Formula  Symmetry  Case  Functional  Remark  Surface energy σ [J/m^2]
orthorhombic MgSiN2  Pna21  (010) surface, 16.2 Å film  PET-OMat-S (machine-learned potential)  -  1.95
CdZn2S2Se(100) surface  Imm2  8.0 Å film  Stillinger-Weber (force field)  -  0.99
B20 ruthenium monosilicide(001) surface  -  4.7 Å film  PBEsol  -  2.33
ditungsten carbide (W2C)  Pbcn  (010) facet, 12.1 Å film  PET-OMAD-S (machine-learned potential)  -  3.44
CoNiGeSi(110) surface  Pmm2  6.7 Å film  PET-OMat-S (machine-learned potential)  doubtful  0.95
Ag2CuIn  P3m1  (11-20) surface, 4.5 Å film  PBEsol  -  0.89
LaB6  Pm-3m  (111) surface, 11.9 Å film  PET-OMAD-S (machine-learned potential)  -  1.46
HfZr2CN2(001) surface  Immm  9.8 Å film  revPBE  doubtful: it includes the strain energy of another functional's geometry  2.12
ilmenite-type LiNbO3  R-3  (0001) surface, 4.7 Å film  r2SCAN  -  0.33
eta-AuSn4(001) surface  Ccce  13.1 Å film  optB88-vdW  doubtful: it includes the strain energy of another functional's geometry  0.61
α-boron(0001) surface  -  8.3 Å film  LDA  doubtful: it includes the strain energy of another functional's geometry  4.16
CeCuSb2(100) surface  P4/nmm  8.7 Å film  PBEsol  -  1.04
cubic boron arsenide(110) surface  -  20.4 Å film  r2SCAN  -  1.60
Al4GeO8(001) surface  C2/m  22.9 Å film  PBE  -  1.41
D022 vanadium trialuminide(100) surface  -  5.7 Å film  PBE  -  1.90
CoCuSi4(11-20) surface  R-3m  3.9 Å film  MACE-MPA-0 (machine-learned potential)  -  1.05
α-lithium gallate(11-20) surface  -  8.7 Å film  LDA  -  1.88
InGaP2(100) surface  Pmn21  4.0 Å film  PBEsol+D3(BJ)  doubtful: it includes the strain energy of another functional's geometry  0.78
Cs4CdAsP(11-20) surface  R3m  12.4 Å film  MACE-MPA-0 (machine-learned potential)  -  0.15
Ni2AlAs  Pmn21  (100) surface, 5.3 Å film  PET-OMat-S (machine-learned potential)  -  1.38
LiCuS(101) surface  P42/mmc  9.5 Å film  PBE+D3  doubtful: it includes the strain energy of another functional's geometry  0.81
B20 RuGe(001) surface  -  4.8 Å film  LDA  -  1.62
TaNbSe8(110) surface  P422  16.7 Å film  LDA  doubtful: it includes the strain energy of another functional's geometry  0.37
Sn2CGe  R3m  (11-20) surface, 3.9 Å film  PBE  doubtful: it includes the strain energy of another functional's geometry  0.43
WGe2  I4/mmm  (100) surface, 5.0 Å film  PBEsol  -  1.97
ReCoP(010) surface  Pnma  5.7 Å film  vdW-DF-C09  doubtful: it includes the strain energy of another functional's geometry  2.98
VGaSb  P3112  (0001) surface, 11.6 Å film  PET-OMat-S (machine-learned potential)  -  0.83
TiW3(010) surface  Cmmm  4.5 Å film  PBEsol  -  3.21
C49 titanium disilicide(100) surface  Cmcm  3.5 Å film  LDA  doubtful: it includes the strain energy of another functional's geometry  2.46
GaAl2Sb3  P3m1  (11-20) surface, 10.9 Å film  PBE  doubtful: it includes the strain energy of another functional's geometry  0.51
Zn3SSeTe(11-20) surface  P3m1  4.0 Å film  PBE+D3(BJ)  doubtful: it includes the strain energy of another functional's geometry  0.40
LiZrNbCu  Pmm2  (010) surface, 19.5 Å film  LDA  doubtful: it includes the strain energy of another functional's geometry  1.72